With HSE06, we obtain for NpCuPO [P4/nmm] a density of states within about 0.2 eV of the Fermi energy of 0.094 states/eV per atom, a near-EF spin polarization of 75.31 % and a maximum site-projected spin moment of 2.667 μB. With HISS, we obtain for an Ir atom occupying a Rh lattice site in chromium rhodium selenide (CrRh2Se4) [P-1] (1 in 8) a M_tot per cell of 0.000 μB and a maximum site-projected spin moment of 3.613 μB. Calculations on neutral Cu in an interstitial position in CsAcSSe [R3m] (28-atom cell) with PBEsol yield a calculated largest energy gap near the Fermi level of 2.338 eV and a calculated electronic gap between occupied and empty levels of 0.000 eV. With r2SCAN, we obtain for a Zr atom occupying a Zn lattice site in stannite-type Cu2ZnSiTe4 (1 in 5) (remark: doubtful) a M_tot per cell of 0.000 μB and a maximum site-projected spin moment of 0.000 μB.